rev-vdW-DF2 gives the m-WO$_3$(001)-supported W_5 cluster (bare support) (lowest total energy among the structures sampled, no cluster-surface reaction) (remark: the same calculation in r2SCAN+rVV10 missed its lab check; may include a change of the surface itself; includes a change of depth between the clusters; rests on an intact structure that is metastable against reacting with the surface) a fragmentation energy into adsorbed clusters of 3 and 2 atoms of 0.90 eV.

ωB97M-V/SMD//B3LYP-D4 gives the Si-N acid-hydrolysis TS2 of the SiCN cluster model Si(OH)$_3$-N(CH$_3$)SiH$_3$ with H$_3$O⁺ in water (3 further explicit waters, etchant at 1 mol/L, associative path; at this point: Si-N breaks and H transfer) a Wiberg bond index (WBI) for the Si-N bond to the departing group of 0.16, an IAO net charge q(Si) of the central atom of 1.92 e and an IAO partial charge of the leaving nitrogen atom of -0.83 e.